DFT results

| crystal | symmetry | case | method | remark | small-strain shear modulus [GPa] |
|---|---|---|---|---|---|
| silicon nitride | P6₃/m, No. 176 | β-Si3N4-type structure, in shear on (01-10) along [0001], other stresses relaxed | r²SCAN | - | 110 |
| silica | P3₁21, No. 152 | α-quartz structure, in shear on (10-11) along [-12-10], other stresses relaxed | r²SCAN | the indices depend on the axes' setting, which may be turned 180° about c from the usual one | 58 |
| gallium nitride | P6₃mc, No. 186 | wurtzite structure, in shear on (11-22) along [11-2-3], other stresses relaxed | r²SCAN | - | 128 |
| tantalum nitride | Fm-3m, No. 225 | in shear on (111) along [11-2], other stresses relaxed | r²SCAN | in r2SCAN the structure is unstable, or nearly so, even before it's strained | 105 |
| platinum | Fm-3m, No. 225 | in shear on (001) along [110], other stresses relaxed | r²SCAN | a lower, probably false magnetic state was set aside | 51 |
| NiSi | Pnma | MnP-type structure, axes b < a < c, in shear on (101) along [010], other stresses relaxed | r²SCAN | - | 130 |
| silicon | Fd-3m, No. 227 | in shear on (001) along [110], other stresses relaxed | r²SCAN | - | 83 |
| ruthenium aluminide | Pm-3m, No. 221 | in shear on (110) along [1-10], other stresses relaxed | r²SCAN | - | 92 |
| gallium arsenide | F-43m, No. 216 | in shear on (110) along [1-10], other stresses relaxed | r²SCAN | - | 33 |
| La2O3 | P-3m1 | A-type structure, in shear on (11-20) along [0001], other stresses relaxed | r²SCAN | the indices depend on the axes' setting, which may be turned 180° about c from the usual one | 40 |
| zirconium diboride | P6/mmm, No. 191 | AlB2-type structure, in shear on (11-20) along [0001], other stresses relaxed | r²SCAN | - | 257 |
| copper | Fm-3m, No. 225 | in shear on (111) along [11-2], other stresses relaxed | r²SCAN | - | 38 |
| indium phosphide | F-43m, No. 216 | in shear on (110) along [001], other stresses relaxed | r²SCAN | - | 46 |
| silicon carbide | P6₃mc, No. 186 | 4H polytype, in shear on (0001) along [1-100], other stresses relaxed | r²SCAN | - | 173 |
| titanium disilicide | Fddd, No. 70 | C54 structure, axes b < a < c, in shear on (011) along [01-1], other stresses relaxed | r²SCAN | - | 141 |
| hafnia | P2₁/c, No. 14 | baddeleyite structure, axes a < b < c, β = 100°, in shear on (101) along [010], other stresses relaxed | r²SCAN | - | 106 |
| niobium nitride | Fm-3m, No. 225 | in shear on (110) along [1-10], other stresses relaxed | r²SCAN | in r2SCAN the structure is unstable, or nearly so, even before it's strained | 278 |
| cobalt disilicide | Fm-3m, No. 225 | fluorite-type structure, in shear on (001) along [100], other stresses relaxed | r²SCAN | - | 104 |
| iron | Im-3m, No. 229 | in shear on (112) along [-1-11], other stresses relaxed | GGA-PBEsol | - | 90 |
| tantalum | Im-3m, No. 229 | in shear on (110) along [1-10], other stresses relaxed | r²SCAN | - | 50 |
| MgO | Fm-3m | in shear on (110) along [1-10], other stresses relaxed | r²SCAN | - | 111 |
| nickel | Fm-3m, No. 225 | in shear on (001) along [100], other stresses relaxed | GGA-PBEsol | - | 150 |
| ruthenium | P6₃/mmc, No. 194 | in shear on (11-22) along [11-2-3], other stresses relaxed | r²SCAN | - | 220 |
| MoSi2 | I4/mmm | C11b structure, in shear on (013) along [100], other stresses relaxed | r²SCAN | - | 210 |